Simulation summary

r2SCAN + SOC gives holes in half-Heusler PdYSb (space group F-43m) (remark: The undoped crystal's own electrons and holes change the coefficient by 10 μV/K or more up to 10¹⁸ per cm³ at 300 K, up to 10¹⁹ at 600 K and up to 10²⁰ at 900 K, and the second set's often at heavier doping and lower temperature too. Those values hang on the gap, and on giving electrons and holes the same relaxation time. HSE06 gives these bands a gap of 0.34 eV) an absolute Seebeck coefficient S(T = 300 K) at doping level N = 1e+18 cm⁻³ of 299 μV K⁻¹, an absolute Seebeck coefficient S(T = 300 K) at doping level N = 1e+19 cm⁻³ of 184 μV K⁻¹ and an absolute Seebeck coefficient S(T = 300 K) at doping level N = 1e+20 cm⁻³ of 62 μV K⁻¹.
r2SCAN + SOC predicts that tetragonal Ti2La2O5S2 (space group I4/mmm) (remark: The undoped crystal's own electrons and holes change the coefficient by 10 μV/K or more up to 10¹⁸ per cm³ at 900 K, and the second set's often at heavier doping and lower temperature too. Those values hang on the gap, and on giving electrons and holes the same relaxation time. r2SCAN usually makes a gap too narrow. HSE06 gives these bands a gap of 1.98 eV) has an undoped conductivity σ along lattice vector a divided by scattering time τ at 600 K of 0.00013 ×10¹⁸ per Ω m s, an undoped conductivity σ along lattice vector a divided by scattering time τ at 900 K of 0.0097 ×10¹⁸ per Ω m s, an undoped electrical conductivity over relaxation time along the c axis at 600 K of 1.3e-06 ×10¹⁸ per Ω m s and an undoped electrical conductivity over relaxation time along the c axis at 900 K of 0.00017 ×10¹⁸ per Ω m s.
r2SCAN meta-GGA predicts that Zn2VIO7 (space group Pc) (remark: signs depend on the cell's orientation) has a piezoelectric stress coefficient e31 of -0.45 C/m², a piezoelectric stress coefficient e32 of -0.90 C/m², a piezoelectric stress coefficient e33 of -0.87 C/m² and a piezoelectric stress coefficient e35 of -0.06 C/m².
r2SCAN meta-GGA predicts that PrSbO4 (space group P21/c) has an rms displacement of O along the a axis at 298 K of 0.089 Å, an rms displacement u_rms of O along [010] at T = 298 K of 0.083 Å and an rms displacement of O along c at 298 K of 0.079 Å.
r2SCAN meta-GGA predicts that tetragonal AgDyTe2 (space group P-42_1m) (remark: signs depend on the cell's orientation) has a SHG coefficient d14 of -3.14 pm/V.
r2SCAN+U predicts that tetragonal CoSb2O4 (space group P4_2/m) has an ω_max of 734 cm⁻¹, a DOS-weighted average phonon frequency ω_av of 313 cm⁻¹, a Debye characteristic temperature from the first moment of the phonon spectrum of 600 K, a width of the widest forbidden frequency range between phonon bands of 44 cm⁻¹, a zero-point energy of 58.1 meV per atom and a specific heat capacity at constant volume c_V (T = 298 K) of 0.382 kJ/(kg K).
r2SCAN meta-GGA gives Ca2Y3Si3O13 (space group P63/m) (remark: has imaginary modes) a phonon ω_min (imaginary modes negative) of -52 cm⁻¹.
r2SCAN+U gives tetragonal VNiMg30O32 (space group P4/mmm) (at 300 K) a median mean free path of heat carriers of 280 nm, a v_median of heat-carrying phonons of 6.2 km s⁻¹ and a median lifetime of heat-carrying phonons of 48 ps.
r2SCAN meta-GGA gives hexagonal In4Pt4Y (space group P6_3/mmc) an rms displacement of Y along c at 298 K of 0.071 Å, a r.m.s. amplitude of thermal vibration of Y transverse to the c-axis at T = 298 K of 0.078 Å, an rms displacement of Pt along c at 298 K of 0.079 Å, a r.m.s. amplitude of thermal vibration of Pt transverse to the c-axis at T = 298 K of 0.085 Å, an rms displacement of In along c at 298 K of 0.087 Å and a r.m.s. amplitude of thermal vibration of In transverse to the c-axis at T = 298 K of 0.085 Å.
HSE06 + SOC gives orthorhombic AuSr2N (space group Cmcm) an intrinsic carrier concentration n_i at T = 300 K of 1.1e+19 per cm³, an intrinsic carrier concentration n_i at T = 600 K of 5.7e+19 per cm³ and an intrinsic carrier concentration n_i at T = 900 K of 1.2e+20 per cm³.
r2SCAN and r2SCAN+rVV10 gives YBiOS2 (space group P4/nmm) a static dielectric constant κ of 102.0.
r2SCAN meta-GGA predicts that A15 Mo3Si (space group Pm-3n) (at 600 K) has an ω at 50% κ_ph accumulation of 113 cm⁻¹ and an ω at 90% κ_ph accumulation of 244 cm⁻¹.